Simulation summary

Formula  Symmetry  System  Method  γ_surf [J/m²]
Pd₂Sc₇Se₂  Imm2  (010)-oriented surface, top layer a half-occupied layer of ScSe₂, then Sc  r2SCAN meta-GGA  1.03
B₂Mo₅P  I4/mcm  (001)-oriented surface, top layer a half-occupied layer of P, then 2 Mo  r2SCAN meta-GGA  2.35
Mg8IrAu2  C2/m  (010) surface, ending in Mg8IrAu2 over Mg8IrAu2  r2SCAN meta-GGA  0.99
Ba4Cr2US9  P321  (10-10) surface, ending in S over half a plane of S and Ba  r2SCAN+rVV10  0.91
CuO₇Rb₄Si₂  P1̄  (12̄1)-oriented surface, top layer O (out of SiO), then Si (out of SiO) and RbO  r2SCAN meta-GGA  0.51
BaLa2CoS5  I4/mcm  (101) surface, ending in half a plane of S over La  r2SCAN meta-GGA  0.74
Ba2Ni2Cu  R-3m  (0001) surface, ending in Ba over Ni  r2SCAN+rVV10  0.32
Ca2LaSbO6  P21/c  (010) surface, ending in O over O and O  r2SCAN meta-GGA  1.10
tricalcium tellurate  P2₁/c  (101̄)-oriented surface, top layer O, then O, O and Ca  r2SCAN meta-GGA  1.45
Ba₇Ge₆  Pnma  (001)-oriented surface, top layer 6 Ba, then Ge, Ge and BaGe₂  r2SCAN meta-GGA  0.65
AuIn₂Ni  P3̄m1  (101̄0)-oriented surface, top layer In, then NiAu  r2SCAN meta-GGA  0.85
Cu₂Lu₂O₅  Pna2₁  (100)-oriented surface, top layer a half-occupied layer of O, then Cu, Lu, a half-occupied layer of O, O, 2 O, Lu, Cu, Cu, Lu, 2 O, O, 2 O, Lu, Cu, Cu, Lu, 2 O, O, 2 O, Lu, Cu, Cu, Lu, 2 O and O  r2SCAN meta-GGA  1.37